Simulation summary

Formula  Symmetry  System  Functional  Remark  Result
wurtzite ZnO  P63mc  P on O's site, net spin 0 μB at charge +5 and 1 μB at charge +4, in a metastable form at charge +5  DD-r²SCAN  it has rearranged away from the named sites; the same atoms are lower as another defect; one charge is never the lowest (negative U); an unsure charge correction; such values missed their lab check  vertical photoionisation energy for electron release from charge state +4 3.00 eV; vertical emission energy for radiative hole capture at charge state +4 0.35 eV
θ-aluminum(III) oxide  C2/m  Si-on-Al substitution, 4-fold O-coordinated Al site, mean distance 1.77 Å, total magnetic moment 0 μB for q = +1 and 1 μB for q = 0  HISS  one charge is never the lowest (negative U); such values missed their lab check  vertical photoionisation energy for electron release from charge state 0 3.59 eV; vertical emission energy for radiative hole capture at charge state 0 4.25 eV
wurtzite GaN  P63mc  P on N's site next to interstitial F, net spin 0 μB at charge +3 and 1 μB at charge +2, in a metastable form at charge +2  HSE06  it has rearranged away from the named sites; one charge is never the lowest (negative U); such energies were too low in their lab check  vertical photoionisation energy for electron release from charge state +2 1.98 eV; vertical emission energy for radiative hole capture at charge state +2 1.23 eV
zinc-blende GaP  F-43m  Hf on Ga's site, net spin 1 μB at charge 0 and 2 μB at charge -1  HISS  such values missed their lab check  vertical photoionisation energy for electron release from charge state -1 0.19 eV; vertical emission energy for radiative hole capture at charge state -1 2.35 eV; vertical optical ionization energy, hole to the valence band, initial charge state 0 2.49 eV